Computed values

crystal & symmetry & method & unit cell dimension a [angstrom] & lattice parameter b [angstrom] & lattice constant c [angstrom] \\
\hline
Br15 Cl1 Li8 Mn4 & No. 44 & HSE06 & 7.777 & 15.48 & 11.09 \\